Computed values

When the (101) surface of AgAuSe [P21/m] is calculated with r2SCAN, the surface energy is 0.28 J/m2.

When cubic Lu3Ru4Ge13(110) surface [Pm-3n] (same orientation, cut at a different position) is calculated with PBEsol, the surface energy is 1.32 J/m2.

When the (311) surface of Ti5O [C2/c] is calculated with r2SCAN, the surface energy is 2.13 J/m2.

We ran r2SCAN on hexagonal Ti2TaO3(11-20) surface [P-62m] and found that its surface energy is 1.37 J/m2.

We ran PBEsol on the (100) surface of La4NiBi2 [I-42d] (no spin) and found that its surface energy is 0.83 J/m2.

We ran r2SCAN on orthorhombic Hf6N(111) surface [Pmma] and found that its surface energy is 2.19 J/m2.

When tetragonal La2NS(100) surface [I4/mcm] is calculated with r2SCAN (remark: perhaps lowered by a distortion), the surface energy is 0.24 J/m2.

We ran r2SCAN on rhombohedral La3Ge2(10-10) surface [R-3] and found that its surface energy is 0.85 J/m2.

When cubic ZrVNi4(100) surface [F-43m] is calculated with r2SCAN, the surface energy is 2.42 J/m2.

We ran r2SCAN on the (021) surface of Hf12O23 [P1] and found that its surface energy is 1.24 J/m2.

We ran PBEsol on monoclinic PdPt4Au(001) surface [C2/m] and found that its surface energy is 1.33 J/m2.

When rhombohedral Cs4PbMg3I12(01-15) surface [R-3m] is calculated with r2SCAN, the surface energy is 0.11 J/m2.

We ran r2SCAN+rVV10 on the (203) surface of Y3InS [Pnma] and found that its surface energy is 1.25 J/m2.

When cubic SrPd3Ti4O12(301) surface [Im-3] is calculated with r2SCAN (remark: may be polar), the surface energy is 1.19 J/m2.

When the (112) surface of PbMg16Hf15N32 [P-4m2] is calculated with r2SCAN, the surface energy is 2.36 J/m2.

We ran r2SCAN on monoclinic VTcSi4(101) surface [P21/m] and found that its surface energy is 2.21 J/m2.